Computed values

formula	symmetry	case	functional	remark	result
Ru (0001), bare	-	reaction [C2H5O]* + Ru(chd)(CO)3 → [C2H5O]Ru(chd)(CO)2* + CO (Ru(chd)(CO)3 = tricarbonyl(1,3-cyclohexadiene)ruthenium) at a full inhibitor layer of ethanol (bound by EtOH → C2H5O* + ½ H2; 5.7 per nm²), 1.57 nm² cell	r2SCAN+rVV10	not checked against measurements; the top may be a constrained point on the way into the layer	ΔE‡ relative to the separated reactants 1.71 eV
hydrogen interstitial defect in a-In-Ga-O, In/Ga = 1/1	-	180-atom sample no. 2, Fermi level at the conduction band minimum, against ½H2	HISS	a learned potential made the glass; not checked against measurements	formation energy at the most stable site in charge state +1 -0.92 eV; formation energy E_f at the most favorable site for charge -1, with the -1 state restricted to the hydride 0.73 eV
rutile GeO2	P42/mnm	C on O's site, neutral, 1e20 defects/cm³, averaged over directions	HSE06 (partly with r2SCAN force constants) + T-matrix and Boltzmann transport	the same calculation in r2SCAN missed its lab check; the change in the bonds probably reaches beyond the atoms calculated	200 K lattice thermal conductivity 75.0 W m-1 K-1; 400 K lattice thermal conductivity 33.0 W m-1 K-1; 600 K lattice thermal conductivity 21.3 W m-1 K-1
carborundum	P6_3mc	interstitial Si at the Si core of the Frank partial of vacancy type, 4H polytype, Burgers vector 1/4[0001], line along ⟨11-20⟩, fault plane (0001), lowest core structure found, one defect per 12.3 Å of line	dielectric-dependent r2SCAN hybrid on r2SCAN geometries	the same calculation in r2SCAN missed its lab check in Si; the core shifts or is rebuilt, so it depends on the defects' spacing	binding energy to the dislocation (positive = attractive) for a mid-gap Fermi level, charge state +1 at the core and +2 in the bulk 5.92 eV
interstitial B segregated to the RuAl(110)/WC-structured TaN(0001) interface with Ta termination of the TaN	-	one solute atom per 1.51 nm², matched at 6:10 surface cells, rotated by 24.7°, TaN strained by 1.6% and -0.5%	PBEsol	the same calculation in r2SCAN missed its lab check; an idealized interface, with no sites tried inside the TaN; the conductor would break within itself first	ΔW_sep per solute atom (Rice-Wang), solute on the RuAl fracture surface, negative for embrittlement -0.29 eV
Mo (110), bare	-	CF3COOH adsorbed, 1.12 nm² cell, gas at 10 Pa	transition-state theory on r2SCAN+rVV10	-	log10 of the equilibrium fractional coverage by the intact molecule at 250 °C, ignoring reactions 0.0
magnesia	Fm-3m	glide on (110) with slip vector 1/2[1-10], under 2% tensile biaxial strain in the plane	PBEsol on r2SCAN geometries	not checked against measurements	unstable stacking fault energy γ_usf with relaxation only normal to the slip plane 896 mJ/m²
Pb3AgZr5	P6_3/mcm	r2SCAN structure	HSE06	-	G/A (ballistic) across (0001) 0.531 ×10¹⁵ S/m²; G/A (ballistic) across (10-10) 0.203 ×10¹⁵ S/m²; G/A (ballistic) across (11-20) 0.205 ×10¹⁵ S/m²; G/A (ballistic) across (10-11) 0.435 ×10¹⁵ S/m²